DFT results

GGA-PBEsol gives rhombohedral MgCd<sub>3</sub>ZnTe<sub>5</sub> (R3m, no. 160) a Debye temperature from elastic wave velocities of 171.8 K.
r²SCAN predicts that tetragonal TiSnO<sub>4</sub> (I-4m2, no. 119) has a Debye temperature from elastic wave velocities of 459.5 K.
PET-OMat-S (machine-learned potential) predicts that monoclinic InGaAl2Sb4 (#6) has a Debye temperature from elastic wave velocities of 236.3 K.
DFT-LDA gives ScInN2 (P4/mmm) a Debye temperature from elastic wave velocities of 636.5 K.
DFT-LDA predicts that cubic Si<sub>5</sub>C<sub>3</sub> (P-43m, no. 215) (remark: doubtful) has a Debye temperature from elastic wave velocities of 894.3 K.
GGA-PBEsol gives CdHgZn3S5 (R3m) a Debye temperature from elastic wave velocities of 253.3 K.
PET-MAD-S 1.6 (machine-learned potential) gives Al4CoRu3 (Im-3m) a Debye temperature from elastic wave velocities of 564.4 K.
GGA-PBEsol predicts that rhombohedral Li<sub>2</sub>TaNbO<sub>6</sub> (R3, no. 146) has a Debye temperature from elastic wave velocities of 388.9 K.